Relaxed structures from a DFT study of CH2CH2OH adsorbed on Ru(0001) precovered with 9.8 O per nm²

They can include metastable forms and reference structures, such as a clean host or a free molecule. Learned potentials proposed many of the starting structures, and made any amorphous part.

A slab (C2H5O11Ru64), relaxed in rev-vdW-DF2 with the first 32 atoms held:
82
Lattice="10.8425 0 0 -5.4212 9.3898 0 0 0 25" pbc="T T F"
Ru 0 1.565 6
Ru 2.711 1.565 6
Ru 5.421 1.565 6
Ru 8.132 1.565 6
Ru -1.355 3.912 6
Ru 1.355 3.912 6
Ru 4.066 3.912 6
Ru 6.777 3.912 6
Ru -2.711 6.26 6
Ru 0 6.26 6
Ru 2.711 6.26 6
Ru 5.421 6.26 6
Ru -4.066 8.607 6
Ru -1.355 8.607 6
Ru 1.355 8.607 6
Ru 4.066 8.607 6
Ru 1.355 0.783 8.138
Ru 4.066 0.783 8.138
Ru 6.777 0.783 8.138
Ru 9.487 0.783 8.138
Ru 0 3.13 8.138
Ru 2.711 3.13 8.138
Ru 5.421 3.13 8.138
Ru 8.132 3.13 8.138
Ru -1.355 5.477 8.138
Ru 1.355 5.477 8.138
Ru 4.066 5.477 8.138
Ru 6.777 5.477 8.138
Ru -2.711 7.825 8.138
Ru 0 7.825 8.138
Ru 2.711 7.825 8.138
Ru 5.421 7.825 8.138
Ru 8.15 1.57 10.244
Ru 6.793 3.914 10.241
Ru -0.013 1.553 10.259
Ru 2.695 1.577 10.26
Ru 5.418 1.57 10.293
Ru -1.369 3.909 10.281
Ru 1.366 3.917 10.27
Ru 4.039 3.912 10.294
Ru -2.707 6.249 10.272
Ru 0.002 6.246 10.255
Ru 2.702 6.25 10.266
Ru 5.42 6.256 10.263
Ru -4.073 8.614 10.298
Ru -1.353 8.608 10.251
Ru 1.361 8.606 10.256
Ru 4.071 8.629 10.26
Ru -2.711 7.794 12.342
Ru 0.014 7.896 12.317
Ru 1.363 0.744 12.404
Ru 4.145 0.707 12.413
Ru 6.689 0.725 12.419
Ru 5.404 3.139 12.423
Ru 8.127 3.136 12.394
Ru -0.031 3.161 12.411
Ru -1.354 5.5 12.369
Ru 1.3 5.524 12.426
Ru 6.82 5.498 12.393
Ru 2.691 7.797 12.401
Ru 5.463 7.827 12.405
Ru 9.476 0.783 12.461
Ru 2.736 3.102 12.519
Ru 4.051 5.465 12.544
O 0.015 1.579 13.648
O 8.054 1.56 13.629
O 6.826 3.932 13.634
O 4.068 8.58 13.633
O 2.759 1.39 13.668
O 4.108 3.846 13.74
O 1.256 3.97 13.661
O 2.584 6.322 13.706
O 5.55 6.322 13.669
O -0.004 9.307 13.798
C -1.466 5.598 14.529
O -2.633 7.745 14.513
H -2.316 4.961 14.814
H -0.541 5.119 14.885
H -2.626 8.657 14.872
H -0.634 7.522 15.111
C -1.573 6.953 15.172
H -1.882 6.87 16.229

A slab (C2H5O11Ru64), relaxed in rev-vdW-DF2 with the first 32 atoms held:
82
Lattice="10.8425 0 0 -5.4212 9.3898 0 0 0 25" pbc="T T F"
Ru 0 1.565 6
Ru 2.711 1.565 6
Ru 5.421 1.565 6
Ru 8.132 1.565 6
Ru -1.355 3.912 6
Ru 1.355 3.912 6
Ru 4.066 3.912 6
Ru 6.777 3.912 6
Ru -2.711 6.26 6
Ru 0 6.26 6
Ru 2.711 6.26 6
Ru 5.421 6.26 6
Ru -4.066 8.607 6
Ru -1.355 8.607 6
Ru 1.355 8.607 6
Ru 4.066 8.607 6
Ru 1.355 0.783 8.138
Ru 4.066 0.783 8.138
Ru 6.777 0.783 8.138
Ru 9.487 0.783 8.138
Ru 0 3.13 8.138
Ru 2.711 3.13 8.138
Ru 5.421 3.13 8.138
Ru 8.132 3.13 8.138
Ru -1.355 5.477 8.138
Ru 1.355 5.477 8.138
Ru 4.066 5.477 8.138
Ru 6.777 5.477 8.138
Ru -2.711 7.825 8.138
Ru 0 7.825 8.138
Ru 2.711 7.825 8.138
Ru 5.421 7.825 8.138
Ru -0.007 1.558 10.269
Ru 2.723 1.583 10.254
Ru 5.433 1.558 10.28
Ru 8.118 1.57 10.262
Ru -1.376 3.913 10.261
Ru 1.368 3.901 10.255
Ru 4.046 3.923 10.319
Ru 6.787 3.916 10.262
Ru 2.729 6.243 10.267
Ru 5.415 6.242 10.259
Ru -2.719 6.255 10.271
Ru 0.003 6.255 10.259
Ru -4.074 8.608 10.262
Ru -1.361 8.62 10.269
Ru 1.348 8.632 10.253
Ru 4.059 8.609 10.291
Ru -0.028 3.183 12.331
Ru -2.658 7.808 12.329
Ru -0.027 7.816 12.329
Ru 1.276 0.714 12.405
Ru 4.052 0.746 12.394
Ru 9.585 0.748 12.433
Ru 8.194 3.151 12.411
Ru -1.357 5.531 12.37
Ru 1.313 5.463 12.409
Ru 6.83 5.486 12.389
Ru 2.676 7.799 12.407
Ru 5.436 7.921 12.407
Ru 6.779 0.766 12.483
Ru 2.68 3.115 12.523
Ru 5.419 3.133 12.504
Ru 4.068 5.496 12.498
O 5.524 6.366 13.626
O 1.287 8.522 13.65
O 2.646 1.413 13.657
O 5.382 1.499 13.682
O 8.265 1.571 13.652
O 1.179 3.9 13.691
O 4.062 3.924 13.719
O 6.901 3.962 13.675
O 2.657 6.289 13.671
O -5.396 9.378 13.824
C -1.428 5.695 14.534
O -2.715 7.752 14.495
H -2.25 5.032 14.844
H -0.478 5.265 14.887
H -2.831 8.647 14.877
H -0.682 7.681 15.026
C -1.587 7.062 15.142
H -1.846 6.998 16.214

A slab (C2H5O11Ru64), relaxed in rev-vdW-DF2 with the first 32 atoms held:
82
Lattice="10.8425 0 0 -5.4212 9.3898 0 0 0 25" pbc="T T F"
Ru 0 1.565 6
Ru 2.711 1.565 6
Ru 5.421 1.565 6
Ru 8.132 1.565 6
Ru -1.355 3.912 6
Ru 1.355 3.912 6
Ru 4.066 3.912 6
Ru 6.777 3.912 6
Ru -2.711 6.26 6
Ru 0 6.26 6
Ru 2.711 6.26 6
Ru 5.421 6.26 6
Ru -4.066 8.607 6
Ru -1.355 8.607 6
Ru 1.355 8.607 6
Ru 4.066 8.607 6
Ru 1.355 0.783 8.138
Ru 4.066 0.783 8.138
Ru 6.777 0.783 8.138
Ru 9.487 0.783 8.138
Ru 0 3.13 8.138
Ru 2.711 3.13 8.138
Ru 5.421 3.13 8.138
Ru 8.132 3.13 8.138
Ru -1.355 5.477 8.138
Ru 1.355 5.477 8.138
Ru 4.066 5.477 8.138
Ru 6.777 5.477 8.138
Ru -2.711 7.825 8.138
Ru 0 7.825 8.138
Ru 2.711 7.825 8.138
Ru 5.421 7.825 8.138
Ru -1.354 3.911 10.242
Ru 0.003 6.259 10.242
Ru 5.412 6.275 10.239
Ru -4.077 8.606 10.241
Ru 0.004 1.566 10.293
Ru 2.71 1.577 10.277
Ru 5.42 1.565 10.271
Ru 8.131 1.577 10.272
Ru 1.368 3.905 10.258
Ru 4.06 3.906 10.279
Ru 6.776 3.906 10.263
Ru -2.714 6.262 10.343
Ru 2.711 6.257 10.282
Ru -1.355 8.61 10.263
Ru 1.352 8.597 10.262
Ru 4.072 8.599 10.266
Ru 6.809 0.758 12.35
Ru 1.327 0.789 12.411
Ru 9.457 0.77 12.351
Ru -0.009 3.1 12.416
Ru 8.16 3.119 12.392
Ru -1.373 5.484 12.443
Ru 1.378 5.508 12.418
Ru 4.046 5.512 12.416
Ru 6.795 5.497 12.42
Ru -2.719 7.799 12.422
Ru 0.025 7.802 12.388
Ru 5.395 7.833 12.384
Ru 2.707 7.867 12.377
Ru 4.09 0.771 12.49
Ru 2.694 3.14 12.479
Ru 5.447 3.116 12.492
O -4.139 8.621 13.649
O 5.575 1.474 13.687
O 2.651 1.555 13.68
O -1.354 3.841 13.668
O 1.329 3.934 13.661
O 6.854 3.921 13.654
O 4.045 3.974 13.674
O 0.047 6.289 13.663
O 5.386 6.312 13.654
O -1.322 8.538 13.651
O 9.373 0.714 14.536
C 2.67 8.04 14.548
H 1.696 8.464 14.833
H 10.122 1.2 14.934
H 2.698 6.996 14.897
H 4.749 8.256 15.15
C 3.793 8.796 15.201
H 3.56 9.027 16.256

A slab (C2H5O11Ru64), relaxed in rev-vdW-DF2 with the first 32 atoms held:
82
Lattice="10.8425 0 0 -5.4212 9.3898 0 0 0 25" pbc="T T F"
Ru 0 1.565 6
Ru 2.711 1.565 6
Ru 5.421 1.565 6
Ru 8.132 1.565 6
Ru -1.355 3.912 6
Ru 1.355 3.912 6
Ru 4.066 3.912 6
Ru 6.777 3.912 6
Ru -2.711 6.26 6
Ru 0 6.26 6
Ru 2.711 6.26 6
Ru 5.421 6.26 6
Ru -4.066 8.607 6
Ru -1.355 8.607 6
Ru 1.355 8.607 6
Ru 4.066 8.607 6
Ru 1.355 0.783 8.138
Ru 4.066 0.783 8.138
Ru 6.777 0.783 8.138
Ru 9.487 0.783 8.138
Ru 0 3.13 8.138
Ru 2.711 3.13 8.138
Ru 5.421 3.13 8.138
Ru 8.132 3.13 8.138
Ru -1.355 5.477 8.138
Ru 1.355 5.477 8.138
Ru 4.066 5.477 8.138
Ru 6.777 5.477 8.138
Ru -2.711 7.825 8.138
Ru 0 7.825 8.138
Ru 2.711 7.825 8.138
Ru 5.421 7.825 8.138
Ru 0.003 1.563 10.241
Ru -1.359 8.596 10.236
Ru 2.7 1.566 10.299
Ru 5.432 1.567 10.279
Ru 8.139 1.552 10.281
Ru -1.343 3.894 10.282
Ru 1.34 3.902 10.277
Ru 4.069 3.917 10.255
Ru 6.761 3.921 10.257
Ru -2.721 6.27 10.297
Ru -0.002 6.272 10.261
Ru 2.72 6.268 10.28
Ru 5.424 6.269 10.251
Ru -4.07 8.604 10.259
Ru 1.348 8.613 10.259
Ru 4.074 8.615 10.269
Ru 2.687 3.135 12.349
Ru -1.343 5.454 12.338
Ru 1.367 5.504 12.316
Ru 4.048 0.795 12.422
Ru 1.378 0.865 12.412
Ru 8.124 3.155 12.381
Ru 4.039 5.506 12.413
Ru 6.812 5.488 12.423
Ru -2.697 7.82 12.395
Ru -0.001 7.782 12.389
Ru 2.701 7.797 12.393
Ru 6.774 0.774 12.539
Ru 9.5 0.827 12.493
Ru 5.391 3.12 12.508
Ru 0.009 3.247 12.484
Ru 5.419 7.805 12.462
O -1.352 8.541 13.641
O -4.012 8.642 13.631
O 5.335 1.552 13.72
O 0.1 1.673 13.69
O 8.167 1.656 13.698
O 3.889 3.937 13.66
O 6.869 3.974 13.676
O 5.437 6.229 13.67
O 1.348 8.423 13.701
O 4.036 8.567 13.659
C -0.601 4.308 14.297
H -1.315 5.222 14.27
O 1.46 5.622 14.504
H -1.221 3.554 14.808
H 1.273 6.554 14.753
C 0.56 4.701 15.182
H 1.162 3.815 15.434
H 0.231 5.183 16.118

A slab (C2H5O11Ru64), relaxed in rev-vdW-DF2 with the first 32 atoms held:
82
Lattice="10.8425 0 0 -5.4212 9.3898 0 0 0 25" pbc="T T F"
Ru 0 1.565 6
Ru 2.711 1.565 6
Ru 5.421 1.565 6
Ru 8.132 1.565 6
Ru -1.355 3.912 6
Ru 1.355 3.912 6
Ru 4.066 3.912 6
Ru 6.777 3.912 6
Ru -2.711 6.26 6
Ru 0 6.26 6
Ru 2.711 6.26 6
Ru 5.421 6.26 6
Ru -4.066 8.607 6
Ru -1.355 8.607 6
Ru 1.355 8.607 6
Ru 4.066 8.607 6
Ru 1.355 0.783 8.138
Ru 4.066 0.783 8.138
Ru 6.777 0.783 8.138
Ru 9.487 0.783 8.138
Ru 0 3.13 8.138
Ru 2.711 3.13 8.138
Ru 5.421 3.13 8.138
Ru 8.132 3.13 8.138
Ru -1.355 5.477 8.138
Ru 1.355 5.477 8.138
Ru 4.066 5.477 8.138
Ru 6.777 5.477 8.138
Ru -2.711 7.825 8.138
Ru 0 7.825 8.138
Ru 2.711 7.825 8.138
Ru 5.421 7.825 8.138
Ru -0.006 1.572 10.237
Ru 5.422 1.572 10.236
Ru 1.352 3.909 10.246
Ru 4.068 3.91 10.246
Ru 2.704 1.572 10.339
Ru 8.128 1.568 10.291
Ru -1.351 3.908 10.268
Ru 6.771 3.91 10.272
Ru -2.719 6.261 10.286
Ru -0.005 6.271 10.256
Ru 2.703 6.265 10.333
Ru 5.42 6.267 10.257
Ru -4.082 8.604 10.261
Ru -1.341 8.601 10.257
Ru 1.348 8.597 10.263
Ru 4.071 8.599 10.262
Ru 1.368 0.801 12.432
Ru 4.049 0.797 12.426
Ru 6.792 0.807 12.412
Ru 9.465 0.813 12.415
Ru -0.027 3.098 12.397
Ru 2.711 3.123 12.401
Ru 5.446 3.096 12.395
Ru 8.137 3.177 12.403
Ru -1.425 5.442 12.379
Ru 6.849 5.435 12.393
Ru 1.348 5.474 12.417
Ru 4.066 5.475 12.414
Ru -2.709 7.835 12.389
Ru 2.713 7.812 12.423
Ru 0.001 7.802 12.473
Ru 5.42 7.802 12.469
O 1.341 3.899 13.634
O 4.079 3.901 13.633
O -0.082 6.164 13.643
O 5.501 6.165 13.637
O -0.033 1.587 13.675
O 5.451 1.584 13.672
O -4.024 8.604 13.653
O -1.396 8.605 13.657
O 1.404 8.611 13.661
O 4.023 8.615 13.661
C 8.137 3.13 14.563
H 7.246 2.553 14.854
H 9.032 2.565 14.864
H -1.819 5.068 15.008
H 7.236 5.072 14.959
C 8.122 4.471 15.264
O 8.08 4.21 16.665
H -2.727 5.057 17.142
